Calculated properties

The reaction [C4H7O2]* + Hf(NMe2)4 → NMe2* + [C4H7O2]Hf(NMe2)3 (Hf(NMe2)4 = tetrakis(dimethylamido)hafnium) at a full inhibitor layer of butanoic acid (bound by nPrCOOH + OH* → C4H7O2* + H2O; 3.4 per nm²) on amorphous SiO<sub>2</sub> with 4.1 OH per 100 Å² of surface (1.45 nm² supercell, gas pressure 10 Pa) was studied in transition-state theory on r2SCAN+rVV10 (remark: not checked against measurements; an unconfirmed saddle; one patch of a glass that a learned potential made; the separated products may be too high; the slab has a lower form; with estimated vibrations), where its log10(r<sub>net</sub> / s⁻¹) per site at 150 °C, competing reactions neglected equals -13.5, its log10(r<sub>net</sub> / s⁻¹) per site at 250 °C, competing reactions neglected equals -11.9 and its log10(r<sub>net</sub> / s⁻¹) per site at 350 °C, competing reactions neglected equals -10.8.